Computed values

bare β-Si3N4(0001), Al atom (in C4H10AlO; bonded to O and C, and to 3 N of the surface) of the adsorbed product of the step AlMe2(OiPr) → AlMe(OiPr)* + Me*, coverage 0.67 per nm² / r2SCAN+rVV10 (remark: the surface is metastable, as it has a lower form; the product may have lower forms) / interatomic distance between bonded Al and O atoms 1.91 angstrom / interatomic distance between bonded Al and C atoms 1.94 angstrom / shortest Al–N bond length to the surface 1.98 angstrom / max. Al-N bond length (adsorbate-substrate) 2.30 angstrom / perpendicular height above the outermost heavy atom of the adsorbate-free substrate 0.6 angstrom